Relaxed structures from a DFT study of an O vacancy near the interface of orthorhombic HfO2(100) on amorphous SiO2

They can include metastable forms and reference structures, such as a clean host or a free molecule. Learned potentials proposed many of the starting structures, and made any amorphous part.

A periodic cell (Hf100O347Si74, charge -2), relaxed in HSE06:
521
Lattice="11.312 11.2991 0 -11.2096 11.2991 0 0 0 25.829" pbc="T T T"
O -1.603 7.946 0.001
O -0.084 10.2 0.034
O -1.559 19.275 0.019
O 2.879 6 0.131
O -4.49 12.368 0.141
O -0.041 21.515 0.053
O -6.314 7.629 0.215
O 4.938 7.645 0.204
O 7.243 8.846 0.245
O 6.769 12.37 0.198
O 2.924 17.301 0.152
O 0.364 6.755 0.305
O -4.012 8.83 0.256
O -1.928 13.19 0.258
O 9.326 13.228 0.333
O 0.401 18.072 0.312
O -8.811 10.916 0.373
O 2.46 10.912 0.385
O -6.328 15.449 0.408
O 4.892 15.422 0.46
Hf 2.451 13.136 0.946
Hf -2.129 15.414 0.941
Hf -2.172 4.115 0.999
Hf 1.11 4.966 1.005
Hf -8.814 13.129 0.956
Hf 1.138 16.268 0.976
Hf -7.707 9.293 1.089
Hf 3.551 9.287 1.095
Hf 0.002 8.553 1.186
Hf 0.05 19.867 1.207
Hf 4.62 5.876 1.278
Hf -4.446 10.675 1.255
Hf 6.818 10.663 1.291
Hf -5.328 14.089 1.345
Hf 4.671 17.169 1.296
Hf -3.061 7.363 1.402
Hf -0.782 11.898 1.424
Hf 5.925 14.089 1.406
Hf -3.012 18.678 1.398
Hf 10.478 11.91 1.459
O -2.497 10.698 1.737
O 8.77 10.716 1.759
O -6.985 12.9 1.775
O 4.268 12.888 1.79
O -0.337 14.991 1.834
O -0.378 3.699 1.88
O -4.7 6.165 1.881
O 1.863 8.414 1.893
O -4.651 17.489 1.862
O 1.917 19.726 1.892
O 2.024 3.371 2.45
O -5.945 10.043 2.384
O 5.309 10.04 2.408
O 1.008 12.379 2.433
O -3.535 14.613 2.396
O 2.07 14.687 2.439
O 0.952 1.083 2.463
O -1.366 7.89 2.547
O 7.735 14.609 2.463
O 3.187 5.549 2.623
O -2.398 5.587 2.59
O -7.101 7.868 2.635
O 4.163 7.855 2.631
O -2.343 16.886 2.55
O -1.322 19.199 2.556
O -0.256 10.181 2.66
O -4.751 12.303 2.713
O 3.273 16.857 2.667
O -0.209 21.486 2.688
O 6.509 12.302 2.755
O 0.725 6.117 2.94
O 0.786 17.424 2.921
O -3.774 8.632 2.971
O 7.483 8.671 2.95
O -8.239 10.679 3.014
O 3.027 10.661 3.013
O -5.915 15.305 3.009
O -1.479 1.616 3.132
O -1.431 12.917 3.079
O 5.357 15.284 3.062
Hf 0.272 2.827 3.64
Hf 2.436 7.29 3.616
Hf -6.617 11.801 3.595
Hf 4.642 11.796 3.615
Hf 0.326 14.124 3.604
Hf -4.161 16.387 3.628
Hf 2.482 18.595 3.624
Hf -4.214 5.083 3.669
Hf -2.004 9.641 3.706
Hf 9.253 9.654 3.725
Hf 3.438 4.051 4.009
Hf -0.98 6.266 4.035
Hf -5.614 8.548 3.957
Hf 5.646 8.553 3.964
Hf -9.994 10.831 3.999
Hf 1.274 10.823 3.975
Hf -3.279 13.095 4.003
Hf 3.482 15.35 4.035
Hf -0.923 17.573 4.013
Hf 7.981 13.102 4.053
O -0.942 4.217 4.535
O -5.443 6.495 4.478
O 5.821 6.497 4.455
O 1.275 8.741 4.496
O -3.175 11.042 4.509
O 8.095 11.054 4.542
O -7.694 13.267 4.463
O 3.565 13.259 4.473
O -0.874 15.524 4.492
O 1.318 20.052 4.503
O 0.528 1.28 5.045
O -1.71 8.059 5.043
O -6.194 10.312 5
O 5.066 10.316 5.027
O 0.587 12.57 4.996
O -3.927 14.844 5.014
O -1.655 19.368 5.036
O 2.773 5.797 5.099
O 7.339 14.853 5.077
O 2.808 17.099 5.117
O 1.692 3.535 5.214
O -2.802 5.79 5.212
O -7.324 8.049 5.224
O 3.944 8.052 5.228
O -0.562 10.311 5.225
O 1.746 14.821 5.221
O -2.751 17.088 5.16
O -5.014 12.579 5.322
O 6.24 12.586 5.342
O -0.517 21.634 5.274
O 6.953 8.791 5.633
O 0.216 6.507 5.718
O -4.32 8.782 5.659
O 2.488 11.04 5.705
O -8.775 11.059 5.707
O -2.041 13.317 5.678
O -6.537 15.54 5.712
O 4.719 15.539 5.732
O 0.251 17.808 5.705
O 9.201 13.314 5.768
Hf -2.176 4.057 6.314
Hf 4.582 6.321 6.262
Hf 0.107 8.585 6.259
Hf -4.412 10.831 6.268
Hf 6.853 10.84 6.285
Hf -8.902 13.102 6.282
Hf 2.377 13.086 6.295
Hf -2.118 15.355 6.257
Hf 4.623 17.616 6.273
Hf 0.134 19.901 6.288
Hf -3.154 7.389 6.592
Hf -7.612 9.646 6.591
Hf 3.669 9.646 6.618
Hf -0.859 11.921 6.562
Hf -3.091 18.686 6.56
Hf 1.404 5.112 6.668
Hf 10.379 11.917 6.666
Hf -5.364 14.157 6.654
Hf 5.894 14.156 6.694
Hf 1.426 16.4 6.666
O -4.84 6.199 7.101
O 1.946 8.53 7.137
O -2.599 10.777 7.141
O -0.294 15.257 7.136
O -4.781 17.478 7.061
O 1.988 19.851 7.122
O -0.328 3.984 7.171
O 8.646 10.786 7.199
O -7.084 13.023 7.178
O 4.182 13.025 7.221
O 0.858 1.145 7.622
O -1.361 7.908 7.618
O -5.86 10.2 7.626
O 0.913 12.39 7.552
O -3.583 14.709 7.638
O -1.33 19.226 7.607
O 3.184 5.657 7.685
O 5.437 10.197 7.666
O 7.67 14.731 7.719
O 3.225 16.933 7.688
O -2.493 5.663 7.829
O -6.966 7.94 7.795
O 4.309 7.939 7.806
O -0.241 10.158 7.782
O -2.42 16.955 7.775
O 2.046 3.388 7.91
O 2.02 14.675 7.945
O -0.224 21.481 7.854
O -4.728 12.451 7.994
O 6.571 12.456 7.98
O 7.51 8.491 8.222
O -1.463 13.037 8.245
O 0.814 6.233 8.346
O -3.731 8.538 8.286
O 0.868 17.594 8.297
O -1.502 1.779 8.409
O -8.181 10.788 8.361
O 3.127 10.756 8.384
O -5.944 15.232 8.419
O 5.309 15.25 8.433
Hf -2.024 9.683 8.839
Hf 0.219 2.891 8.933
Hf -4.32 5.193 8.904
Hf 2.559 7.395 8.876
Hf 9.124 9.688 8.944
Hf -6.52 11.937 8.946
Hf 0.161 14.143 8.947
Hf -4.239 16.506 8.864
Hf 2.584 18.733 8.855
Hf 4.852 11.914 9.023
Hf 1.267 10.763 9.117
Hf -0.976 17.7 9.14
Hf -1.037 6.368 9.178
Hf -5.572 8.684 9.241
Hf -10.036 10.812 9.192
Hf 5.721 8.655 9.259
Hf -3.255 13.209 9.306
Hf 3.474 15.332 9.349
Hf 3.489 4.018 9.393
Hf 7.97 13.216 9.39
O 1.24 8.712 9.642
O -5.544 6.602 9.66
O 5.715 6.575 9.653
O 1.298 20.051 9.653
O -0.978 4.332 9.823
O -0.784 15.733 9.757
O -2.929 11.207 9.92
O 8.334 11.28 9.969
O 0.769 12.508 10.044
O -7.633 13.284 10.023
O 3.642 13.271 9.991
O 0.587 1.262 10.164
O -1.647 8.117 10.197
O -6.065 10.457 10.229
O -3.808 15.001 10.246
O 2.796 17.149 10.242
O -1.532 19.412 10.198
O 2.78 5.802 10.279
O -0.545 10.336 10.331
O 5.23 10.384 10.305
O -2.788 17.276 10.317
O -2.854 5.952 10.383
O -7.355 8.206 10.428
O 7.337 15.017 10.414
O -0.519 21.64 10.389
O 1.584 3.557 10.52
O 3.89 8.165 10.461
O 7.295 9.001 10.649
O 6.236 12.736 10.622
O 1.722 14.836 10.639
O -1.679 13.533 10.71
O -4.858 12.74 10.79
O -4.189 8.939 10.851
O 0.065 6.504 11.014
O 4.704 15.656 11.048
O 0.149 17.88 11.017
O -2.112 2.249 11.149
O 2.295 10.847 11.071
O -9.026 10.865 11.069
O -6.426 15.679 11.117
Hf 0.156 8.62 11.409
Hf 4.502 17.777 11.398
Hf 0.249 19.963 11.438
Hf -2.219 4.272 11.502
Hf 4.47 6.425 11.464
Hf 2.25 12.882 11.464
Hf -2.104 15.544 11.477
Hf -4.434 10.857 11.592
Hf -1.196 11.772 11.601
Hf -9.069 12.959 11.572
Hf 10.105 11.786 11.683
Hf -2.904 18.815 11.737
Hf -3.007 7.538 11.785
Hf 6.815 10.735 11.809
Hf 1.353 16.575 11.841
Hf 1.309 5.189 11.867
O -4.898 6.474 12.126
O 6.371 6.766 12.095
Hf 5.942 14.341 12.057
Hf -4.985 14.504 12.139
O 1.829 8.267 12.298
Hf 3.317 9.552 12.341
O 1.957 19.683 12.316
Hf -7.913 9.716 12.435
O -0.312 15.345 12.489
O -0.46 3.977 12.583
O 8.51 11.228 12.605
O -2.802 11.303 12.568
O 0.375 12.825 12.568
O 0.33 1.567 12.701
O -3.132 14.391 12.679
O -1.376 8.186 12.849
O 3.125 17.201 12.839
O 2.47 3.288 12.916
O 3.07 5.884 12.888
O -0.297 10.316 12.901
O -2.692 17.037 12.893
O -1.323 19.443 12.883
O -0.237 21.594 12.945
O -2.509 5.845 12.978
O -7.938 11.953 12.993
O 3.496 12.349 12.957
O -6.616 7.951 13.088
O 4.542 7.957 13.091
O 7.174 8.88 13.115
O 5.125 10.446 13.116
O -5.846 10.709 13.112
O 6.154 12.62 13.149
O 7.44 15.186 13.189
O 1.963 14.633 13.26
Si 6.1 7.733 13.444
O -3.95 8.405 13.435
Si 0.361 14.203 13.389
Si -5.157 7.388 13.503
O -5.796 13.354 13.453
O 4.585 14.718 13.571
Si 0.018 2.859 13.685
O 0.806 5.868 13.718
O 0.905 17.204 13.749
Si 4.835 11.915 13.768
Si -6.547 12.004 13.845
Si -0.94 9.29 13.982
Si -0.887 20.554 14.013
Si -3.531 5.23 14.097
Si -3.878 16.584 14.097
O 2.676 9.879 14.214
Si 2.266 6.105 14.33
O -8.486 9.848 14.328
Si 2.369 17.458 14.322
Si 3.221 14.831 14.372
Si 2.068 3.379 14.521
O -4.81 6.172 14.566
O 6.578 6.765 14.627
O -1.115 2.303 14.708
O 0.299 8.704 14.823
O -0.206 13.986 14.832
O 0.376 19.999 14.839
O -2.083 9.64 15.082
O 9.162 9.577 15.1
O 2.599 4.764 15.194
O 2.533 7.414 15.218
Si 1.869 8.903 15.187
O 2.973 16.211 15.162
O 2.604 18.733 15.265
Si 1.93 20.209 15.253
O 4.787 12.034 15.403
O -2.848 16.407 15.413
O -2.693 5.024 15.464
O -6.596 11.982 15.484
O -8.588 13.519 15.489
O 2.857 13.68 15.465
O 0.128 0.237 15.937
O 0.384 11.614 15.979
Si -0.675 1.622 16.115
Si -0.243 13.084 16.161
O -1.86 7.395 16.398
Si -7.29 13.169 16.363
Si 4.096 13.165 16.353
O -1.796 18.654 16.433
O -1.808 12.894 16.519
O -6.374 14.512 16.515
O 5.016 14.511 16.51
Si -2.121 8.986 16.576
Si -2.016 17.065 16.61
Si -2.091 20.228 16.6
Si -1.971 5.818 16.681
O 1.762 9.512 16.709
O 1.773 20.847 16.755
O 9.254 12.6 16.869
O -0.624 16.26 16.89
O 0.226 2.648 17.009
O -0.568 5.083 17.005
Si 0.534 10.471 17.134
Si 0.503 21.768 17.145
O -3.886 14.347 17.209
O 0.501 13.948 17.306
O -3.545 9.189 17.386
O 7.677 9.168 17.369
O -0.884 9.685 17.374
O 7.429 14.425 17.358
O -0.87 20.926 17.425
Si -5.321 14.894 17.674
Si 5.966 14.975 17.721
Si -2.66 13.48 17.754
O 3.686 12.713 17.862
O -7.689 12.751 17.891
Si -0.329 3.812 17.991
Si 8.543 13.483 18.007
Si -0.317 15.146 18.03
O -2.725 5.61 18.078
O -5.237 16.46 18.097
O 6.04 16.558 18.082
O -2.696 16.873 18.061
O 0.863 11.286 18.498
O -10.471 11.36 18.463
O -3.25 12.248 18.602
O -1.653 14.413 18.624
O -1.644 3.14 18.686
Si 6.967 8.912 18.827
Si -4.25 8.943 18.853
Si -3.991 17.106 18.943
Si -4.022 5.856 18.962
O 7.832 12.442 18.997
O -5.752 14.074 19.003
O 5.454 14.199 19.034
O 5.357 9.086 19.129
O 0.647 4.265 19.189
O 7.171 7.379 19.226
O -5.864 9.059 19.151
O 0.541 15.727 19.246
O -3.997 7.419 19.279
Si -7.043 13.168 19.324
Si 4.226 13.204 19.325
O 1.171 6.848 19.608
O 1.247 18.248 19.649
O 7.705 9.915 19.859
O -3.55 9.971 19.881
Si 0.26 10.908 19.946
Si -2.855 11.421 19.921
Si 0.302 22.288 19.938
O 0.453 9.324 20.038
O -1.282 11.262 20.026
O 9.951 11.27 19.979
Si 8.372 11.359 20.061
O -6.555 11.85 20.099
O 4.777 11.938 20.139
O 0.575 20.722 20.072
Si 1.092 5.369 20.268
O 2.988 8.667 20.342
Si 1.114 16.772 20.298
O -3.922 5.062 20.355
O -8.218 8.713 20.399
O -7.973 13.949 20.413
O 3.223 13.962 20.363
O -3.837 16.376 20.371
Si 1.452 8.174 20.502
Si 4.59 8.79 20.547
Si 1.548 19.56 20.548
Si -6.614 8.784 20.584
O 2.564 5.078 20.835
O 2.591 16.398 20.805
O 0.965 11.707 21.139
O -10.333 11.821 21.131
O -3.307 12.258 21.2
O -6.202 15.689 21.202
O 5.02 15.65 21.232
O -6.093 7.439 21.327
O 5.137 7.467 21.304
Si 3.502 3.919 21.413
Si 3.495 15.216 21.388
O 8.022 11.952 21.495
O 0.144 5.439 21.592
O 4.93 9.935 21.644
Si 6.547 15.879 21.64
O 0.191 16.844 21.63
O -6.239 9.925 21.676
Si -6.582 11.491 21.679
Si 4.68 11.515 21.701
Si -4.694 15.949 21.663
O 0.986 7.868 22.023
O 7.212 14.493 22.119
O 1.07 19.259 22.068
O -8.021 11.73 22.31
O 3.25 11.81 22.316
O -4.058 14.597 22.25
Si -4.039 13.001 22.393
Si -9.582 11.988 22.538
Si 1.678 11.958 22.546
O -5.528 12.39 22.511
Si 7.236 12.926 22.47
O 5.738 12.342 22.598
O -4.797 5.728 22.789
Si 0.419 6.538 22.77
Si 5.424 7.062 22.848
O -4.749 17.115 22.787
Si 0.481 17.932 22.802
Si -5.81 6.998 22.863
O 3.299 3.709 23.011
O 3.259 15 22.978
O 1.351 2.156 23.157
O 1.337 13.416 23.154
O 4.054 6.717 23.607
O -10.066 10.9 23.649
O 4.129 17.972 23.628
O -0.924 6.671 23.651
O -5.086 8.185 23.721
O 6.133 8.26 23.702
O 1.243 10.853 23.654
O -3.17 12.717 23.733
O -0.869 18.065 23.666
O 1.603 6.194 23.798
O 8.103 12.796 23.824
O 1.658 17.534 23.816
Si 2.48 2.86 24.129
Si 2.47 14.143 24.108
Si 2.792 6.949 24.626
Si 2.868 18.247 24.642
O -7.915 13.042 24.933
O 3.312 13.044 24.913
O 2.629 8.469 25.144
O 2.718 19.772 25.142
Si -5.385 8.659 25.221
Si 5.862 8.689 25.219
Si 1.159 11.044 25.239
Si -10.124 11.066 25.24
Si -3.306 13.215 25.24
Si -1.103 6.397 25.257
Si 7.943 13.245 25.328
Si -1.063 17.734 25.255
O 1.867 3.568 25.508
O -0.613 4.767 25.549
O 1.883 14.868 25.486
O -0.57 16.094 25.509
O -6.051 10.084 25.602
O 5.197 10.105 25.632
O -3.79 14.712 25.603
O 7.443 14.732 25.692
O 0.578 1.227 25.77
O -2.651 5.864 25.813
O 0.641 12.508 25.751
O -2.609 17.187 25.79
